compound  symmetry  method  a [Å]  cell parameter along the c axis [Å]
CdZnO2  P-4m2  r2SCAN  3.388  9.754